First-principles data

1. GeS (Ibam): optB88-vdW calculated band gap 0.0 eV [observed: GeS (orthorhombic distorted rocksalt, Pnma): band gap = 1.7 eV]
2. Pt2NiAg2Cu7 (Pmmm): PW91 calculated band gap 0.0 eV